Simulation summary

amorphous Al2O3 film surface with an areal OH density of 7.2/nm², reaction O-H* + WCl5 → O-WCl4* + HCl at a full inhibitor layer of aniline (bound by aniline + OH* → C6H6N* + H2O; 4.5 per nm²), surface cell area 1.11 nm², p = 10 Pa by transition-state theory on rev-vdW-DF2//r2SCAN+rVV10 (remark: not checked against measurements; from a constrained structure, not a true saddle; one patch of a glass that a learned potential made; the final products' energy is unknown; the slab has a lower form; with estimated vibrations) -> lg(r_net / s⁻¹) per site, competing pathways excluded, T = 250 °C -27.1, lg(r_net / s⁻¹) per site, competing pathways excluded, T = 400 °C -21.2, lg(r_net / s⁻¹) per site, competing pathways excluded, T = 550 °C -17.4
amorphous HfO2 film surface with an areal OH density of 6.7/nm², reaction [C4H11O3P]* + Ru(tmm)(CO)3 → [C4H11O3P]Ru(tmm)(CO)2* + CO (Ru(tmm)(CO)3 = tricarbonyl(trimethylenemethane)ruthenium) at a full inhibitor layer of butylphosphonic acid (bound by BuPO3H2 + OH* → PC4H10O3* + H2O; 3.3 per nm²), surface cell area 1.19 nm², p = 10 Pa by transition-state theory on r2SCAN+rVV10 (remark: not checked against measurements; one patch of a glass that a learned potential made; with estimated vibrations) -> lg(r_net / s⁻¹) per site, competing pathways excluded, T = 150 °C -21.9, lg(r_net / s⁻¹) per site, competing pathways excluded, T = 250 °C -17.8, lg(r_net / s⁻¹) per site, competing pathways excluded, T = 350 °C -15.0
amorphous Si3N4 with surface densities of 4.3 NH2 and 4.3 NH per nm², reaction [C5HF6O2]* + MoCl5 → Cl* + [C5HF6O2]MoCl4 at a full inhibitor layer of hexafluoroacetylacetone (enol) (bound by Hhfac + NH2* → C5HO2F6* + NH3; 1.7 per nm²), surface cell area 1.16 nm², p = 10 Pa by transition-state theory on rev-vdW-DF2//r2SCAN+rVV10 (remark: not checked against measurements; a higher saddle may lie on the way; its edge-sharing tetrahedra may be unusually reactive; one patch of a glass that a learned potential made; the slab has a lower form; with estimated vibrations) -> lg(r_net / s⁻¹) per site, competing pathways excluded, T = 250 °C -18.7, lg(r_net / s⁻¹) per site, competing pathways excluded, T = 400 °C -14.9, lg(r_net / s⁻¹) per site, competing pathways excluded, T = 550 °C -12.4
bare Cu(111) surface, reaction RuO4 → RuO3* + O* at a full inhibitor layer of diethyl sulfide (bound by Et2S → C4H9S* + ½ H2; 2.7 per nm²), less one molecule per cell,, surface cell area 1.48 nm², p = 10 Pa by transition-state theory on optB88-vdW//r2SCAN+rVV10 (remark: not checked against measurements; the product can fall back, so it assumes a further step that takes 1 s; with estimated vibrations) -> lg(r_net / s⁻¹) per site, competing pathways excluded, T = 150 °C -6.4, lg(r_net / s⁻¹) per site, competing pathways excluded, T = 250 °C -5.0, lg(r_net / s⁻¹) per site, competing pathways excluded, T = 350 °C -4.1
amorphous SiO2 film surface with an areal OH density of 4.1/nm², reaction OH* + OctSH → C8H17S* + H2O (OctSH = 1-octanethiol), surface cell area 2.90 nm², p = 10 Pa by transition-state theory on rev-vdW-DF2//r2SCAN+rVV10 (remark: this method missed its lab check on sticking probabilities; one patch of a glass that a learned potential made; the slab has a lower form) -> lg(r_net / s⁻¹) per site, competing pathways excluded, T = 150 °C -11.3, lg(r_net / s⁻¹) per site, competing pathways excluded, T = 250 °C -9.8, lg(r_net / s⁻¹) per site, competing pathways excluded, T = 350 °C -8.7, lg(r_net / s⁻¹) per site, competing pathways excluded, T = 450 °C -8.0
bare TiN(100) surface, reaction [C4H10O3P]* + Ru(PhEt)(Et-chd) → [C4H10O3P]Ru(PhEt)* + Et-chd (Ru(PhEt)(Et-chd) = (1-ethyl-1,4-cyclohexadiene)(ethylbenzene)ruthenium) at a full inhibitor layer of butylphosphonic acid (bound by BuPO3H2 → PC4H10O3* + ½ H2; 5.6 per nm²), surface cell area 1.78 nm², p = 10 Pa by transition-state theory on r2SCAN+rVV10 (remark: not checked against measurements; from a constrained structure, not a true saddle; its electronic state is in doubt; the final products' energy is unknown; with estimated vibrations) -> lg(r_net / s⁻¹) per site, competing pathways excluded, T = 150 °C -102.0, lg(r_net / s⁻¹) per site, competing pathways excluded, T = 250 °C -82.8, lg(r_net / s⁻¹) per site, competing pathways excluded, T = 350 °C -69.7
bare Mo(110), reaction [C6H5N]H* + GaMe3 → [C6H5N]GaMe2* + CH4 (GaMe3 = trimethylgallium) at a full inhibitor layer of aniline (bound by aniline → C6H6N* + ½ H2; 2.6 per nm²), 1.54 nm² cell, gas at 10 Pa by transition-state theory on rev-vdW-DF2//r2SCAN+rVV10 (remark: not checked against measurements; with estimated vibrations) -> lg(r_net / s⁻¹) per site, competing pathways excluded, T = 150 °C -12.0, lg(r_net / s⁻¹) per site, competing pathways excluded, T = 250 °C -10.0, lg(r_net / s⁻¹) per site, competing pathways excluded, T = 350 °C -8.5
bare W(110) surface, reaction [C4H7O]* + Hf(OtBu)4 → OtBu* + [C4H7O]Hf(OtBu)3* (Hf(OtBu)4 = tetrakis(tert-butoxo)hafnium) at a full inhibitor layer of butanal (bound by butanal → C4H7O* + ½ H2; 4.0 per nm²), surface cell area 1.48 nm², p = 10 Pa by transition-state theory on rev-vdW-DF2//r2SCAN+rVV10 (remark: not checked against measurements; from a constrained structure, not a true saddle; the final products' energy is unknown; with estimated vibrations) -> lg(r_net / s⁻¹) per site, competing pathways excluded, T = 150 °C -58.3, lg(r_net / s⁻¹) per site, competing pathways excluded, T = 250 °C -48.6, lg(r_net / s⁻¹) per site, competing pathways excluded, T = 350 °C -41.9
amorphous Ta2O5 film surface with an areal OH density of 4.7/nm², reaction O-H* + RuCp2 → O-Ru(C5H5)* + CpH (RuCp2 = bis(cyclopentadienyl)ruthenium), surface cell area 1.27 nm², p = 10 Pa by transition-state theory on ωB97M-V//r2SCAN+rVV10 (remark: r2SCAN+rVV10 missed its lab check on sticking probabilities; one patch of a glass that a learned potential made; the slab has a lower form) -> lg(r_net / s⁻¹) per site, competing pathways excluded, T = 150 °C -11.1, lg(r_net / s⁻¹) per site, competing pathways excluded, T = 250 °C -7.7, lg(r_net / s⁻¹) per site, competing pathways excluded, T = 350 °C -5.8, lg(r_net / s⁻¹) per site, competing pathways excluded, T = 450 °C -4.5
amorphous TiO2 film surface with an areal OH density of 4.1/nm², reaction [C4H9O3P]H* + Ru(EtCp)2 → [C4H9O3P]Ru(EtCp)* + EtCpH (Ru(EtCp)2 = bis(ethylcyclopentadienyl)ruthenium) at a full inhibitor layer of butylphosphonic acid (bound by BuPO3H2 + OH* → PC4H10O3* + H2O; 3.4 per nm²), surface cell area 1.46 nm², p = 10 Pa by transition-state theory on r2SCAN+rVV10 (remark: not checked against measurements; one patch of a glass that a learned potential made; with estimated vibrations) -> lg(r_net / s⁻¹) per site, competing pathways excluded, T = 150 °C -24.8, lg(r_net / s⁻¹) per site, competing pathways excluded, T = 250 °C -20.4, lg(r_net / s⁻¹) per site, competing pathways excluded, T = 350 °C -17.4
Cu native-oxide surrogate, Cu2O(100) with 5.6 bridging OH per square nanometer, reaction Hf(NO3)4 → Hf(NO3)3* + NO3*, surface cell area 1.43 nm², p = 10 Pa by transition-state theory on optB88-vdW//r2SCAN+rVV10 (remark: r2SCAN+rVV10 missed its lab check on sticking probabilities; the product can fall back, so it assumes a further step that takes 1 s; with estimated vibrations) -> lg(r_net / s⁻¹) per site, competing pathways excluded, T = 150 °C -2.5, lg(r_net / s⁻¹) per site, competing pathways excluded, T = 250 °C -1.8, lg(r_net / s⁻¹) per site, competing pathways excluded, T = 350 °C -3.8, lg(r_net / s⁻¹) per site, competing pathways excluded, T = 450 °C -5.4
non-crystalline RuO2 skin on Ru(0001) carrying 3.8 OH groups per nm² (native oxide of ruthenium, modelled), reaction MoCl5 → MoCl4* + Cl* at a full inhibitor layer of bis(dimethylamino)dimethylsilane (bound by SiMe2(NMe2)2 + H* → SiC4H12N* + C2H7N; 1.9 per nm²), surface cell area 1.57 nm², p = 10 Pa by transition-state theory on optB88-vdW//r2SCAN+rVV10 (remark: not checked against measurements; from a constrained structure, not a true saddle; its electronic state is in doubt; one patch of a glass that a learned potential made; other bonds change too; the adsorbed precursor is ionized, so this holds only at about one per cell; the product can fall back, so it assumes a further step that takes 1 s; with estimated vibrations) -> lg(r_net / s⁻¹) per site, competing pathways excluded, T = 250 °C 1.8, lg(r_net / s⁻¹) per site, competing pathways excluded, T = 400 °C -1.9, lg(r_net / s⁻¹) per site, competing pathways excluded, T = 550 °C -4.1
bare Ru(0001) surface, reaction HfCp(NMe2)3 → C11H22HfN3* + H* (by C-H scission; HfCp(NMe2)3 = (cyclopentadienyl)tris(dimethylamido)hafnium) at a full inhibitor layer of (dimethylamino)trimethylsilane (bound by SiMe3(NMe2) → SiC5H14N* + ½ H2; 1.9 per nm²), surface cell area 1.57 nm², p = 10 Pa by transition-state theory on rev-vdW-DF2//r2SCAN+rVV10 (remark: not checked against measurements; an unconfirmed saddle; assumes that the H is carried off; the inhibitors move aside, over an unknown barrier; with estimated vibrations) -> lg(r_net / s⁻¹) per site, competing pathways excluded, T = 150 °C -12.9, lg(r_net / s⁻¹) per site, competing pathways excluded, T = 250 °C -11.8, lg(r_net / s⁻¹) per site, competing pathways excluded, T = 350 °C -11.0
amorphous InGaZnO4 film surface with an areal OH density of 6.9/nm², reaction [C4H9S]* + HfCl4 → Cl* + [C4H9S]HfCl3 at a full inhibitor layer of butanethiol (bound by BuSH + OH* → C4H9S* + H2O; 5.2 per nm²), surface cell area 1.16 nm², p = 10 Pa by transition-state theory on rev-vdW-DF2//r2SCAN+rVV10 (remark: not checked against measurements; from a constrained structure, not a true saddle; in the adsorbed product the ligand only bridges to the surface; one patch of a glass that a learned potential made; the separated products may be too high; the slab has a lower form; with estimated vibrations) -> lg(r_net / s⁻¹) per site, competing pathways excluded, T = 150 °C -2.5, lg(r_net / s⁻¹) per site, competing pathways excluded, T = 250 °C -2.5, lg(r_net / s⁻¹) per site, competing pathways excluded, T = 350 °C -2.4
amorphous MoO3 with 4.1 OH per nm² (a model of molybdenum's native oxide), reaction O-H* + MoO2Cl2 → O-MoO2Cl* + HCl at a full inhibitor layer of (dimethylamino)trimethylsilane (bound by SiMe3(NMe2) + H* → SiC3H9* + C2H7N; 2.7 per nm²), 1.46 nm² cell, gas at 10 Pa by transition-state theory on r2SCAN+rVV10 (remark: not checked against measurements; a surface atom is drawn up, over an unknown barrier; from a constrained structure, not a true saddle; one patch of a glass that a learned potential made; the products lie above the transition state; with estimated vibrations) -> lg(r_net / s⁻¹) per site, competing pathways excluded, T = 250 °C 0.9, lg(r_net / s⁻¹) per site, competing pathways excluded, T = 400 °C 0.5, lg(r_net / s⁻¹) per site, competing pathways excluded, T = 550 °C 0.2
hydroxylated monoclinic ZrO2(-111), with 4.5 bridging OH per nm², reaction O-H* + Ru(EtCp)(NC4H4) → O-Ru(EtCp)* + pyrrole (Ru(EtCp)(NC4H4) = (ethylcyclopentadienyl)(pyrrolyl)ruthenium), 1.33 nm² cell, gas at 10 Pa by transition-state theory on rev-vdW-DF2//r2SCAN+rVV10 (remark: this method missed its lab check on sticking probabilities; a higher saddle may lie on the way; a lower path may exist) -> lg(r_net / s⁻¹) per site, competing pathways excluded, T = 150 °C -3.7, lg(r_net / s⁻¹) per site, competing pathways excluded, T = 250 °C -2.2, lg(r_net / s⁻¹) per site, competing pathways excluded, T = 350 °C -2.0, lg(r_net / s⁻¹) per site, competing pathways excluded, T = 450 °C -1.7